Simulation summary

- an adlayer of AlCl on Al-terminated RuAl(100), 1.07 nm² cell: rev-vdW-DF2 (remark: lies above a mixture of thinner and denser layers in rev-vdW-DF2) work function of the adsorbate-covered surface at 1.9 per nm² 4.05 eV
- Al(111) + 1.2 Cl/nm² (adsorbed on the bare surface), 0.83 nm² cell: r2SCAN+rVV10 (remark: this method missed its lab check on level shifts) vacuum level relative to the Fermi level 4.82 eV, ΔΦ relative to the unmodified surface 0.63 eV
- CHC overlayer on C54 TiSi$_{2}$(131) (mixed Si/Ti termination, a < b < c), 1.11 nm² cell: rev-vdW-DF2 (remark: the surface itself rearranges; lies above a mixture of thinner and denser layers in rev-vdW-DF2) work function of the adsorbate-covered surface at 7.2 per nm² 3.96 eV, average Bader charge per adsorbate at a coverage of 7.2 nm⁻² -1.57 e
- wolfram in Im$\bar{3}$m, free-standing (100) slab, 0.63 nm thick,, 4 atomic layers: r²SCAN (remark: this method missed its lab check on elements' work functions; magnetic here, unlike the bulk, perhaps spuriously) workfunction ϕ 4.04 eV
- adsorbate layer of CN on Al$_{3}$Ta(110) with Al termination, 1.4 nm² cell: rev-vdW-DF2 (remark: the surface itself rearranges; at best metastable in rev-vdW-DF2; lies above a mixture of thinner and denser layers in rev-vdW-DF2; may be far too high, as forms that rebuild the surface were set aside) work function of the adsorbate-covered surface at 8.6 per nm² 4.73 eV
- one Ag atom on a free-standing graphene monolayer with a divacancy and 4 substitutional N at its rim, where it lands, in a periodic sheet of 70 atoms: r2SCAN+rVV10 Φ (atom side) 3.97 eV
- NH$_{3}$(ads) on θ-phase CuAl$_{2}$(001), Al termination, 1.46 nm² cell: rev-vdW-DF2 (remark: at best metastable in rev-vdW-DF2; the program warned about an electronic state) work function of the adsorbate-covered surface at 6.8 per nm² 2.26 eV, average Bader charge per adsorbate at a coverage of 6.8 nm⁻² -0.24 e
- adlayer of cod on Si-terminated IrSi(011) (axes b < a < c), 1.57 nm² cell, cod: 1,5-cyclooctadiene: rev-vdW-DF2 work function of the adsorbate-covered surface at 0.6 per nm² 4.47 eV, average Bader charge per adsorbate at a coverage of 0.6 nm⁻² -1.29 e, work function of the adsorbate-covered surface at 1.3 per nm² 4.15 eV, average Bader charge per adsorbate at a coverage of 1.3 nm⁻² -1.34 e, work function of the adsorbate-covered surface at 1.9 per nm² 4.16 eV, average Bader charge per adsorbate at a coverage of 1.9 nm⁻² -1.29 e
- Ag(111) slab with an adatom, 1.80 nm² cell: r2SCAN+rVV10 vacuum level relative to the Fermi level 4.35 eV
- pseudomorphic V/W(100), 3 monolayers: r2SCAN+rVV10 (remark: the slab's magnetism may be an artefact) vacuum level relative to the Fermi level 3.83 eV, nearest-neighbour distance between first-layer atoms and substrate W atoms 2.69 Å, first-layer Bader charge per atom 0.56 e, abs(m$_{s}$) per atom in the topmost layer, Hirshfeld partitioning 1.48 μ_B, d-band center of the top layer relative to the Fermi level 0.80 eV
- pseudomorphic Zr on bare TiN(111), ending in Ti, 1 monolayer: r2SCAN+rVV10 (remark: the slab's magnetism may be an artefact) vacuum level relative to the Fermi level 4.35 eV, nearest-neighbour distance between first-layer atoms and substrate Ti atoms 3.09 Å, abs(m$_{s}$) per atom in the topmost layer, Hirshfeld partitioning 0.57 μ_B, d-band center of the top layer relative to the Fermi level 1.63 eV
- pseudomorphic Pd/Zn(0001), 1 monolayer: r2SCAN+rVV10 vacuum level relative to the Fermi level 5.11 eV, nearest-neighbour distance between first-layer atoms and substrate Zn atoms 2.61 Å, first-layer Bader charge per atom -0.21 e, abs(m$_{s}$) per atom in the topmost layer, Hirshfeld partitioning 0.00 μ_B, d-band center of the top layer relative to the Fermi level -2.62 eV
- Co(0001) with an adlayer of C atoms, 0.85 nm² cell: rev-vdW-DF2 (remark: the surface itself rearranges; may be far too high, as forms that rebuild the surface were set aside) work function of the adsorbate-covered surface at 11.8 per nm² 5.45 eV, average Bader charge per adsorbate at a coverage of 11.8 nm⁻² -0.80 e, work function of the adsorbate-covered surface at 14.1 per nm² 5.71 eV, average Bader charge per adsorbate at a coverage of 14.1 nm⁻² -0.78 e
- ruthenium metal in P6$_{3}$/mmc, free-standing (10$\bar{1}$0) slab, 0.47 nm thick,, 4 atomic layers, both faces Ru-terminated and cut 0.78 Å above the next layer: RPBE on rescaled r2SCAN geometries (remark: this method missed its lab check on elements' work functions) workfunction ϕ 4.72 eV
- acac adlayer/NiAl(110) (Al/Ni termination), 1.64 nm² cell, acac: acetylacetonate: rev-vdW-DF2 work function of the adsorbate-covered surface at 2.4 per nm² 3.18 eV, average Bader charge per adsorbate at a coverage of 2.4 nm⁻² -1.01 e, work function of the adsorbate-covered surface at 3.0 per nm² 2.95 eV, average Bader charge per adsorbate at a coverage of 3.0 nm⁻² -1.02 e, work function of the adsorbate-covered surface at 3.7 per nm² 2.66 eV, average Bader charge per adsorbate at a coverage of 3.7 nm⁻² -1.09 e
- copper in Fm$\bar{3}$m, free-standing (110) slab, 5.06 nm thick,, 40 atomic layers: r²SCAN (remark: this method missed its lab check on elements' work functions) workfunction ϕ 4.35 eV
- adsorbed CH$_{3}$C on the Al/Sc-terminated (111) surface of Al$_{3}$Sc, 1.16 nm² cell: rev-vdW-DF2 (remark: the surface itself rearranges) work function of the adsorbate-covered surface at 5.2 per nm² 3.69 eV, average Bader charge per adsorbate at a coverage of 5.2 nm⁻² -2.05 e, work function of the adsorbate-covered surface at 6.0 per nm² 3.76 eV, average Bader charge per adsorbate at a coverage of 6.0 nm⁻² -2.00 e, work function of the adsorbate-covered surface at 8.6 per nm² 3.52 eV, work function of the adsorbate-covered surface at 9.5 per nm² 3.30 eV
- Pd(111) + 15.3 H/nm² (adsorbed on the bare surface), 0.79 nm² cell: RPBE//r2SCAN+rVV10 (remark: its electronic state is in doubt; r2SCAN+rVV10 missed its lab check on level shifts; r2SCAN+rVV10's magnetism here may be an artefact) vacuum level relative to the Fermi level 5.17 eV, ΔΦ relative to the unmodified surface 0.14 eV
- adlayer of PF$_{3}$ on the Si termination of MnP-type RhSi(011) in the b < a < c setting, 1.58 nm² cell: rev-vdW-DF2 work function of the adsorbate-covered surface at 0.6 per nm² 4.99 eV, average Bader charge per adsorbate at a coverage of 0.6 nm⁻² -0.03 e, work function of the adsorbate-covered surface at 1.3 per nm² 5.11 eV, average Bader charge per adsorbate at a coverage of 1.3 nm⁻² -0.03 e, work function of the adsorbate-covered surface at 1.9 per nm² 5.21 eV, average Bader charge per adsorbate at a coverage of 1.9 nm⁻² -0.02 e
- AlPt in P2$_{1}$3, freestanding nanowire (growth direction [110], diameter 1.2 nm), 54 atoms per repeat, as Al27Pt27: RPBE on rescaled r2SCAN geometries (remark: this method missed its lab check on elements' work functions) workfunction ϕ 4.51 eV
- adsorbate layer of SiH on NiSi$_{2}$(111) with Si termination, 1.15 nm² cell: rev-vdW-DF2 work function of the adsorbate-covered surface at 0.9 per nm² 4.72 eV, average Bader charge per adsorbate at a coverage of 0.9 nm⁻² 0.03 e, work function of the adsorbate-covered surface at 5.2 per nm² 4.61 eV, average Bader charge per adsorbate at a coverage of 5.2 nm⁻² 0.06 e, work function of the adsorbate-covered surface at 9.5 per nm² 4.32 eV, average Bader charge per adsorbate at a coverage of 9.5 nm⁻² 0.06 e
- pristine Mo(110), full inhibitor layer of phenylphosphonic acid (bound by PhPO3H2 → PC6H6O3* + ½ H2), 1.54 nm² cell, 2.0 molecules per nm²: r2SCAN+rVV10 electronic work function (eWF) 3.42 eV
- Ir in Fm-3m, free-standing 1.11 nm thick (111) film, 5 atomic layers, with 7.8 F atoms/nm² adsorbed in an ordered layer on the top face: RPBE on rescaled r2SCAN geometries (remark: this method missed its lab check on elements' work functions) (Φ$_{top}$ + Φ$_{bottom}$)/2 6.32 eV
- an adlayer of NH2 on Co/Si-terminated CoSi2(110), 1.21 nm² cell: rev-vdW-DF2 (remark: the surface itself rearranges; at best metastable in rev-vdW-DF2; a forced packing, past saturation) work function of the adsorbate-covered surface at 14.8 per nm² 2.46 eV, average Bader charge per adsorbate at a coverage of 14.8 nm⁻² -0.71 e